Calculated properties

crystal & symmetry & experiment & method & formation energy [eV/atom] \\
\hline
Sc3MgPtP5 & R-3m & - & r²SCAN+rVV10 & -1.25 \\
GdIrO3 & Pnma & - & r²SCAN & -2.16 \\
NbFe2Rh3 & P-4m2 & - & r²SCAN & -0.34 \\
YTi4N6 & Cmcm & - & r²SCAN & -1.83 \\
Cu3Pd(P2O7)2 & P-1 & - & r²SCAN+rVV10 & -1.79 \\
BeGa2SiN4 & Pc & - & r²SCAN & -1.01 \\
CoAl2Si & Cmcm & - & r²SCAN & -0.27 \\
LiMgZnCoMn2O8 & P4_3 & - & HSE06 & -1.86 \\
CaIn2 & Imma & - & r²SCAN & -0.53 \\
aluminium orthovanadate & P3_121 & - & r²SCAN+rVV10 & -2.83 \\
Y2MnFeO6 & P2_1/c & - & r²SCAN & -2.92 \\
Sr2CrMn2P2O2 & I4/mmm & - & r²SCAN & -1.72 \\
Y2ZnAs2Se & Pnma & - & r²SCAN+rVV10 & -1.38 \\
zirconium(IV) oxide & Pbcn & ZrO2 (α, monoclinic, P21/c): formation enthalpy -263.04 kcal/mol (single crystal, 298.15 K) & r²SCAN & -3.70 \\
ZnTaN2 & R-3m & - & r²SCAN & -0.80 \\
HfWOs2 & Fm-3m & - & r²SCAN & -0.06 \\